Task: estimate the PBE0-D3(BJ) on r²SCAN+rVV10 geometries result for the reaction Hf-O + H2O → Hf-OH + H-O of one molecule with one Hf-O bond in amorphous phase of Hf2Si2O5N2 (at one 1.89 Å bond picked as typical, with the attacked Hf bonded to 3 O and 2 N, and the leaving O to 1 Si and 1 Hf at an angle of 157° to the bond) (remark: a learned potential made the glass; the attacked bond doesn't fully break).
Answer: calculated HOMO–LUMO gap of the transition-state cell at Γ 5.05 eV and calculated Γ–Γ gap of the periodic cell in the product configuration 5.02 eV

Q: What does one-shot HSE06 on r²SCAN+rVV10 orbitals and geometries give for a free-standing ZrO2 slab (parent phase: polar orthorhombic Pca21, orientation: (011), cation layers: 8) (top and bottom surfaces each with 1 adsorbed HCl per 38 Å² cell, polar direction c) (remark: not checked against measurements; it may have no barrier to the lower form; sensitive to the arrangement of H; only metastable; the k-mesh can miss a band edge)?
A: The surface ionization energy at the positive end of the polarization is 7.04 eV, the ionization energy of the negative polar surface is 8.87 eV, the electron affinity χ of the positively poled surface is 3.07 eV, the electron affinity of the negative polar surface is 4.90 eV and the calculated E_gap (counting any surface states) is 3.97 eV.

Task: estimate the ωB97M-V/SMD//B3LYP-D4 result for the aqueous oxidation of the Si-H bond of Si(SiH3)(CH3)(OH)-H (a cluster model of silicon with carbon) by HO2⁻ (3 extra explicit H2O, [etchant] = 1 M, multistep oxidation pathway) (remark: this method missed its lab check).
Answer: in vacuo electronic energy contribution to the free energy of activation at 25 °C 47.7 kJ/mol, implicit solvation contribution to the free energy barrier at 25 °C 15.2 kJ/mol, vibrational zero-point term in the activation Gibbs energy at T = 25 °C -3.4 kJ/mol, thermal contribution to the activation enthalpy (excluding zero-point energy) at 25 °C -2.9 kJ/mol and entropy term (-TΔS) of the free energy barrier at 25 °C 9.0 kJ/mol

Q: What does r²SCAN-D4//PBE0-D3(BJ) give for the gas-phase reaction Hf(NHtBu)(NMe2)3 → Hf(NMe2)3 + NHtBu (remark: not checked against measurements)?
A: The bond-breaking enthalpy at 298 K is 397.8 kJ/mol.

Task: estimate the HSE06 on r²SCAN geometries result for an H atom (of a hydroxyl; nearest O at 0.971 and 2.14 Å; its O has Ga at 2.03 Å (which has 6 O), In at 2.18 Å (4 O), In at 2.22 Å (6 O)) at interstitial H (charge -1; as a hydroxyl; nearest metals Ga at 2.3 Å, In at 2.5 Å, In at 2.5 Å, In at 2.8 Å and Ga at 2.9 Å) in amorphous mixed oxide of indium, gallium and zinc in the atomic proportions 3:1:1 (remark: such values missed their lab check, which had only other elements; a learned potential made the glass; it may ionize in a larger cell; metals trap two of the electrons, and in HSE06 such forms are almost never as stable as charge +1; includes a lasting rearrangement of the glass).
Answer: ²H quadrupole coupling constant C_Q 0.283 MHz and asymmetry parameter of the nuclear quadrupole interaction 0.03

Task: estimate the LAK on r²SCAN geometries result for an O atom (bonded to 1 In and 2 Ga; 3.60 Å from the defect) at an O vacancy holding two H (charge 0; as two H on metals; the missing O was bonded to 1 In, 1 Ga and 1 Zn; nearest metals Zn at 2.1 Å, In at 2.1 Å, Zn at 2.7 Å, Ga at 3.0 Å and Ga at 3.1 Å) in a-InGaZnO4 obtained at a quenching rate of 3 K ps⁻¹ (remark: such values missed their lab check; a learned potential made the glass).
Answer: electric quadrupole coupling constant C_Q of the O-17 nucleus 5.31 MHz

Q: What does rev-vdW-DF2//r²SCAN+rVV10 give for Mo(CO)6/m-HfO2(-111) (clean surface) (coverage 0.76 × 10¹⁴ cm⁻², molecular state) (remark: not checked against measurements)?
A: The E_ad (negative values indicate attraction to the surface) is -1.05 eV.

Task: estimate the ωB97M-V/C-PCM//B3LYP-D4 result for HBr attack on a MoO2(OH)-OMoO2OH cluster representing MoO3 with Mo–O bond rupture in aqueous medium (pathway with the new ligand coordinating to the metal first, 3 additional explicit waters, preformed etchant complex at 1 mol/L) (remark: this method missed its lab check; the change with temperature is unreliable; the vibrations don't confirm a saddle; the metal has fewer neighbors than in many solids, so may react far more easily than its film; the metal may hold too few waters; ωB97M-V's barriers on metals are below measured ones; forms with a further bridge, which can be much lower, were left out).
Answer: log10 of the per-bond transition state theory rate in s⁻¹ at 80 °C with 1 M preformed etchant complex 5.0